Compound & Symmetry & System & Theory & Remark & Result & measured \\
\hline
Ir$_2$Co$_3$Y & P6/mmm & - & DFT-PBEsol & doubtful: the cell and its end members may not have kept one structure & energy relative to the composition-weighted average of YCo$_5$ and YIr$_5$ in their P6/mmm forms 12.10 meV per atom & - \\
Ti$_4$Hf$_3$C$_2$N$_5$ & R3m & substitutional oxygen on the nitrogen site (O$_{N}$) (site 2 of 5), with 20% oxygen & r2SCAN+D3(BJ)-ATM & doubtful: the average over energy may be far from the value at the Fermi level itself, and can even change the other way & density of states within about 0.4 eV of the Fermi energy 0.350 states/eV per atom & - \\
BaO & F-43m & - & DD-r2SCANH & - & theoretical energy gap 4.54 eV & BaO (Fm-3m): band gap = 4.2 eV (single crystal) \\
NbSe$_2$IBr & P-1 & substitutional chlorine on the iodine site (Cl$_{I}$), 1/6 substitution & rVV10 & - & ΔE$_{sub}$ -0.59 eV & - \\
Al$_2$SSe$_2$ & Imm2 & neutral missing sulfur atom (v$_{S}$), relative to the pure elements, supercell of 45 atoms & DFT-HSE06 & - & E$_f$ 2.56 eV & - \\
PtPdSi & Pnma & neutral Pd vacancy, 24-atom cell & DFT-PBEsol & - & density of states within about 0.4 eV of the Fermi energy 0.222 states/eV per atom & - \\
Ca2CdAsBi & Cmc21 & (100) surface, 8.9 Å film & DFT-HSE06 & - & surface formation energy 0.69 J m-2 & - \\
PdBi$_2$ & Pa-3 & substitutional tin on the bismuth site (Sn$_{Bi}$), 1/16 substitution & PET-OMat-S (machine-learned potential) & - & ΔE$_{sub}$ -0.10 eV & - \\
Sn$_6$Cu$_3$Co (001) surface & P2$_1$/c & film 4.6 angstroms in thickness & r2SCAN+rVV10 & - & density of states within about 0.2 eV of the Fermi energy 0.586 states/eV per atom & - \\
ordered Mg$_{0.75}$Zn$_{0.25}$Au (110) surface & P4/mmm & film 9.2 angstroms in thickness & DFT-HSE06 & doubtful: it includes the strain energy of another functional's geometry & surface formation energy 0.86 J m-2 & - \\
Mn2Co5Ni & Cmmm & - & vdW-DF-cx & - & density of states within about 0.4 eV of the Fermi energy 1.486 states/eV per atom; near-E$_F$ spin polarization 38.14 %; maximum atom-resolved spin moment 2.073 μ_B & - \\
CuAu$_2$Y$_3$Mg$_3$ & P31m & neutral magnesium-on-yttrium antisite (Mg$_{Y}$), supercell size: 27 atoms & DFT-HSE06 & - & density of states within about 0.4 eV of the Fermi energy 0.619 states/eV per atom & - \\
ordered BaAg$_2$Sn$_{0.5}$Ge$_{1.5}$ & P-4m2 & - & rev-vdW-DF2 & - & density of states within about 0.4 eV of the Fermi energy 0.481 states/eV per atom & - \\
SnPb$_2$S$_3$ (010) surface & Pmmn & film 6.2 angstroms in thickness & HISS & - & theoretical lowest direct bandgap 1.469 eV & - \\
CrNb$_5$ (010) surface & Cmmm & film 13.4 angstroms in thickness & mBEEF & - & density of states within about 0.2 eV of the Fermi energy 1.132 states/eV per atom & - \\
SrPS$_3$ & P2$_1$/c & substitutional antimony on the sulfur site (Sb$_{S}$) (site 1 of 3), 1/24 substitution & DFT-HSE06 & doubtful & maximum atom-resolved spin moment 0.288 μ_B & - \\